Formula  Symmetry  System  Functional  Remark  Result
SrPd5  P6/mmm  -  PBEsol + Boltzmann transport  the same calculation in r2SCAN missed its lab check  electron mean free path in the a direction at 295 K, as the ρλ product over the electron-phonon resistivity 6.16 nm; λ_c at 295 K, electron mean free path from (ρλ)_c/ρ_ph,c 4.69 nm; λ_e along a (current-weighted, T = 295 K) 7.33 nm; current-weighted electron mean free path along the c axis at 295 K 5.21 nm
F-adsorbed Si(100) (θ = 3.4 F/nm², clean starting surface: p(2×2), buckled dimers)  -  1.18 nm² cell  r2SCAN+rVV10  -  Q_Bader (mean) of added F bound to 1 Si -0.88 e; mean F-Si bond length for added F bonded to 1 Si 1.606 Å
neutral Al atom interacting with a neutral Zr atom in vacuum  -  lowest electronic state found, head-on collision, by centre-of-mass energy  scalar-relativistic CCSD(T)  not checked against measurements  apsis of the collision at 30 eV 1.309 Å; apsis of the collision at 100 eV 1.017 Å; apsis of the collision at 300 eV 0.737 Å; apsis of the collision at 1000 eV 0.509 Å; apsis of the collision at 3000 eV 0.3344 Å
TiN(001)/P4mm-BaTiO3(001)/TiN(001) capacitor under short-circuit boundary conditions  -  16 cation planes thick, ending in TiO2 below and BaO above, rock-salt TiN strained to fit the film, abrupt single-domain model, polarized toward the top interface, at the interface that the polarization points away from  r2SCAN+rVV10  not checked against measurements; the electrode is strained by up to 6.1%  interface distance d from the film's terminal cations to the electrode's first atomic layer 2.20 Å; buckling of the first electrode layer 0.21 Å; areal charge density σ of the nearer electrode half from Bader analysis 2.24 e/nm²; mean QTAIM charge of the outermost O atoms in the film -1.28 e; maximum height of the film's O atoms above its outermost cation plane 0.15 Å
TiTaN2  #141  Al_i defect, an ordered alloy  r²SCAN  -  Al Bader charge 2.44 e; Al magnetic moment 0.0 μB; relaxation volume ΔV_rel 20.0 Å3; shortest aluminum-nitrogen distance 1.79 Å; shortest aluminum-titanium distance 2.32 Å
D022-TiGa3  I4/mmm  averaged over orientations, single crystal with fully diffuse surfaces  RPBE + a Boltzmann size-effect model  not checked against measurements; its bulk resistivity comes from a calculation that missed its lab check  thin-film resistivity at 295 K and 5 nm thickness 27.7 μΩ-cm; thin-film resistivity at 295 K and 10 nm thickness 20.9 μΩ-cm; thin-film resistivity at 295 K and 20 nm thickness 17.2 μΩ-cm; thin-film resistivity at 295 K and 50 nm thickness 15.1 μΩ-cm
α-cristobalite SiO2(101) surface with 4.9 single silanol groups per nm²  -  O atom (in C2H6InO3; bonded to H and O; accepting 2 H bonds from O, donating an H bond to O) of the adsorbed product of the step O-InMe2* + O3 → O-InMe(CH2-OOOH)* (earlier: InMe3 binds at O-H and loses Me as CH4), coverage 0.61 per nm²  HSE06 ΔSCF on r2SCAN+rVV10 geometries  its lab check passed, but had no case like this; the product may have lower forms  oxygen 1s ionisation energy referred to the adsorbate-free surface's vacuum level after calibration against a single measured line 538.93 eV; O 1s binding energy shift relative to the substrate peak 0.98 eV
the gas-phase dissociation Mo(cod)(CO)4⁺ → Mo(cod)(CO)3⁺ + CO  -  cod: 1,5-cyclooctadiene  ωB97M-V//ωB97X-D3(BJ)  not checked against measurements; far from the other functionals  energy change on dissociation at 0 K 1.32 eV
amorphous TiO2  -  reaction Ti-O + HF → Ti-F + H-O of one molecule with one Ti-O bond, at one 2.17 Å bond picked as typical, with the attacked Ti bonded to 6 O, and the leaving O to 3 Ti at angles of 102° and 112° to the bond  r2SCAN+rVV10  a learned potential made the glass; the molecule splits at another bond first; the attacked bond doesn't fully break  calculated Γ-point band gap of the product supercell 2.91 eV
clean Ru(0001) surface  -  tris(dimethylamino)silane adsorbed on a full inhibitor layer of (dimethylamino)trimethylsilane (bound by SiMe3(NMe2) → SiC5H14N* + ½ H2; 1.9 per nm²), 1.57 nm² cell, gas at 10 Pa  transition-state theory on r2SCAN+rVV10  not checked against measurements; with estimated vibrations  lg θ_eq for molecular adsorption at 250 °C, with no reactions considered -9.6
rutile-type TiO2 with 2 substitutional Al on the Ti sublattice and 1 vacancy on the O sublattice per 8-formula-unit cell  -  lowest arrangement found, (110) film clamped to the lattice of SnO2, space group P1  DFT-LDA  not checked against measurements  calculated energy band gap 2.31 eV
beta-Ga2O3  C2/m  In on Ga's site, octahedral Ga site, neutral  GGA-PBEsol  -  In–O distance (5th to 6th nearest O atoms) 2.20 Å; k_stretch(In–O) for the 5th–6th nearest O 4.3 eV/Å²
amorphous In-Ga-Zn oxide (In:Ga:Zn = 4:2:3)  -  O atom (bonded to 2 In, 1 Ga and 1 Zn; to 2 In, 2 Ga and 1 Zn without the defect; 2.46 Å from the defect) at an O vacancy holding one H (charge +1; as H on metal; the missing O was bonded to 2 In and 1 Ga; nearest metals Ga at 1.7 Å, In at 2.2 Å, In at 2.3 Å, Zn at 2.7 Å and Zn at 3.5 Å)  r²SCAN  such values missed their lab check; a learned potential made the glass  ¹⁷O C_Q 2.50 MHz; asymmetry parameter of the nuclear quadrupole interaction 0.59
clean Mo(110) surface  -  inhibitor layer of 1-octanethiol (bound by OctSH → C8H17S* + ½ H2), 1.54 nm² cell  optB88-vdW//r2SCAN+rVV10  r2SCAN+rVV10 missed its lab check on layers' densities and losses  reaction energy per added molecule from 0 to 0.7 per nm² -3.26 eV; reaction energy per added molecule from 0.7 to 1.3 per nm² -3.44 eV; reaction energy per added molecule from 1.3 to 2 per nm² -3.07 eV; reaction energy per added molecule from 2 to 2.6 per nm² -2.84 eV; reaction energy per added molecule from 2.6 to 3.3 per nm² -2.96 eV; reaction energy per added molecule from 3.3 to 3.9 per nm² -3.62 eV
amorphous InGaZnO4 of low density (4.75 g/cm³)  -  Zn atom (neighbours O at 1.93, 1.97, 2.03 and 2.05 Å; nearest metal Zn at 2.99 Å), defect-free, quenched sample 1  r2SCAN ΔSCF  not checked against measurements; a learned potential made the glass  Zn 2p BE shift vs. mean Zn BE of the defect-free film -0.53 eV
hydroxylated wurtzite ZnO(0001), with 5.6 bridging OH per nm²  -  etch step *Zn + *OH + HCl(g) → *Zn-Cl + H2O(g) (HCl turning OH into H2O), 1.08 nm² cell  HSE06-D3(BJ)//r2SCAN+rVV10  not checked against measurements; the polar slab has an unscreened field  reaction energy from the separated reactants to the separated products -1.19 eV; minimum ΔE_rxn over the sites sampled (separated reactants → separated products) -1.36 eV; ΔE from separated reactants to adsorbed products, prior to desorption -2.30 eV; energy to desorb the gaseous product 1.10 eV